DFT results

ScTlGeF6 in P312
functional: PET-MAD-S 1.6 (machine-learned potential)
enthalpy of formation: -2.98 eV per atom

InGa2BSb4 in R3m
functional: MACE-MPA-0 (machine-learned potential)
enthalpy of formation: 0.13 eV per atom

BaAg2GaS4 in #121
functional: vdW-DF3-opt2
enthalpy of formation: -0.93 eV per atom

mercury(II) telluride in #62
functional: HSE06+D3(BJ)
enthalpy of formation: -0.17 eV per atom
experiment: HgTe (cubic, F-43m): formation enthalpy -32.2 kJ/mol (298 K)

RbAuS in #63
functional: LDA
enthalpy of formation: -0.79 eV per atom

BaScPd2Ga2 in #164
functional: r²SCAN
enthalpy of formation: -0.81 eV per atom

Cs5H4F in R-3m
functional: r²SCAN+D3(BJ)
enthalpy of formation: -0.82 eV per atom

antiperovskite Sc3AlN
functional: LDA
enthalpy of formation: -1.28 eV per atom

La2CuSi in #47
functional: PBEsol
enthalpy of formation: -0.33 eV per atom

SrCo2Ge2 in #139
functional: r²SCAN
enthalpy of formation: -0.36 eV per atom

In3Ga4P6As in #160
functional: SCAN
remark: doubtful: it includes the strain energy of another functional's geometry
enthalpy of formation: -0.36 eV per atom

Ta2VIr3Rh3Zn3 in #44
functional: HSE06
enthalpy of formation: -0.71 eV per atom

KAgCu2Br4 in #23
functional: LDA
remark: doubtful: it includes the strain energy of another functional's geometry
enthalpy of formation: -0.78 eV per atom

As4S7 in P-1
functional: rev-vdW-DF2
remark: doubtful: it includes the strain energy of another functional's geometry
enthalpy of formation: -0.05 eV per atom

Y2Co3Al in #166
functional: RPA@r²SCAN
enthalpy of formation: -0.24 eV per atom

Cs2SnHgBr6 in #148
functional: PET-OMAD-S (machine-learned potential)
enthalpy of formation: -1.25 eV per atom